Simulation summary

Ni2TiO4(3 1 1) surface [Fd-3m] / r2SCAN+U (remark: may be polar) / surface energy 1.9 J/m^2
Zr4B33 [P-3m1], no spin / DFT (r2SCAN) / volume per atom 8 A^3/atom